Crystal  System  Method  Remark  Enthalpy at 298 K relative to the separated reactants [kJ/mol]
reactant complex of the gas-phase protolysis Rh(C2H4)2(acac) + PH3 → Rh(C2H4)2(PH2) + Hacac  singlet; Hacac: acetylacetone (enol), acac: acetylacetonate  r²SCAN-D4//ωB97X-D3(BJ)  not checked against measurements  -59.5
complex of RuF4 with GeH3F produced in the gas-phase abstraction reaction between RuF5 and GeH3  quintet  r²SCAN-D4//ωB97X-D3(BJ)  not checked against measurements  -297.9
gas-phase adduct of Al(C2H5)Cl2 with HCl preceding protonolysis to AlCl3 and C2H6  singlet spin state  PBE0-D3(BJ)//ωB97X-D3(BJ)  not checked against measurements  -32.3
the reactant complex of the gas-phase ligand exchange WH3Cl3 + BH3 → WH4Cl2 + BH2Cl  singlet  PW6B95-D3(BJ)//ωB97X-D3(BJ)  not checked against measurements  -87.3
HfH2(CH3O)2···SiH3OCH3 product complex formed by gas-phase ligand exchange between HfH(CH3O)3 and SiH4  singlet spin state  PBE0-D3(BJ)//ωB97X-D3(BJ)  not checked against measurements  32.5
the product complex of the gas-phase protolysis Ti(CH3CH(CH3)O)4 + HCl → Ti(CH3CH(CH3)O)3Cl + CH3CH(CH3)OH  singlet  r²SCAN-D4//ωB97X-D3(BJ)  not checked against measurements  -78.8
reactant complex of the gas-phase protolysis SiCl(CH3)2(N(CH3)2) + HCl → SiCl2(CH3)(N(CH3)2) + CH4  singlet spin state  PW6B95-D3(BJ)//ωB97X-D3(BJ)  not checked against measurements  -32.8
reactant-complex minimum on the gas-phase potential energy surface for the oxidative addition Mo(C6H6)(CO)2 + SiH2Cl2 → MoH(SiHCl2)(C6H6)(CO)2  singlet spin state  r²SCAN-D4//ωB97X-D3(BJ)  not checked against measurements  -78.0
product complex of the gas-phase protolysis RuCp2 + CH3C(O)OH → Ru(CH3C(O)O)Cp + CpH  singlet spin state  PW6B95-D3(BJ)//ωB97X-D3(BJ)  not checked against measurements  101.6
product complex of the gas-phase protolysis TaH2(NH2)Cp2 + NH3 → TaH(NH2)2Cp2 + H2  singlet spin state  ωB97M-V//ωB97X-D3(BJ)  not checked against measurements  14.7
product complex of the gas-phase reaction Mo(MeCp)(CO)2(NO) + SiH(OSiH3)3 → MoH(CO)2(NO) + Si(OSiH3)3(cyclo[C(CH3)CHCHCHCH])  singlet; second reactant: a molecular model of a hydride; surface modeled: silica  r²SCAN-D4//ωB97X-D3(BJ)  not checked against measurements  134.6
reactant complex of the gas-phase reaction Mo(N(CH3)2)4 + Si(OH)(NH2)3 → Mo(OSi(NH2)3)(N(CH3)2)3 + HN(CH3)2  singlet; second reactant: a molecular model of a silanol on nitride; surface modeled: silicon nitride  PBE0-D3(BJ)//ωB97X-D3(BJ)  not checked against measurements; spin-contaminated  -36.7